Computed values

Within r2SCAN+rVV10, chalcopyrite CuAlS2 (I-42d) is found to have a bulk modulus of 92 GPa. When it is measured, the bulk modulus is 94 GPa (chalcopyrite). alpha-Ti (P63/mmc) was studied in vdW-DF3-opt2, where its bulk modulus equals 118 GPa. In the lab, it shows a bulk modulus of 107.7 GPa (293 K).